Simulation summary

[transition-state theory on ωB97M-V//r2SCAN+rVV10] amorphous HfO₂ with 6.7 OH/nm², reaction O-[C3H9Si]* + HfCl4 → O-HfCl3* + [C3H9Si]Cl at a full inhibitor layer of (dimethylamino)trimethylsilane (bound by SiMe3(NMe2) + H* → SiC3H9* + C2H7N; 2.5 per nm²), 1.19 nm² cell, gas at 10 Pa (remark: not checked against measurements; one patch of a glass that a learned potential made; with estimated vibrations): log10 k_fwd (k_fwd in s⁻¹, adsorbed reactant) at 250 °C = 1.9
[transition-state theory on optB88-vdW//r2SCAN+rVV10] clean W(110), reaction [C2H3O2]* + Ru(EtCp)2 → EtCp* + [C2H3O2]Ru(EtCp)* (Ru(EtCp)2 = bis(ethylcyclopentadienyl)ruthenium) at a full inhibitor layer of acetic acid (bound by AcOH → C2H3O2* + ½ H2; 7.4 per nm²), less one molecule per cell,, 1.48 nm² cell, gas at 10 Pa (remark: not checked against measurements; from a constrained structure, not a true saddle; with estimated vibrations): log10 k_fwd (k_fwd in s⁻¹, adsorbed reactant) at 250 °C = -51.3